{"compound": "CuSr₃Ba", "space_group": "#221", "method": "r2SCAN", "Ba 5p electron count per atom (filled states)": 6.0, "occupied Ba 5p band center relative to the Fermi level [eV]": -14.90, "Cu 3d electron count per atom (filled states)": 9.9, "occupied Cu 3d band center relative to the Fermi level [eV]": -3.02}